Simulation summary

| compound | space group | functional | result |
|---|---|---|---|
| GaAlO₂ | No. 166 | DFT-r2SCAN | gallium phonon band centre 146 cm⁻¹; aluminum phonon band centre 446 cm⁻¹; oxygen phonon band centre 519 cm⁻¹ |
| Sr₃AgPtO₆ | No. 167 | DFT-r2SCAN | mean vibrational frequency 267 cm⁻¹; Debye temperature ΘD based on the mean phonon frequency ⟨ω⟩ 511 K; widest phononic band gap 118 cm⁻¹; vibrational energy at 0 K 49.6 meV/atom; specific heat at constant volume at 298 K 0.351 J/g·K |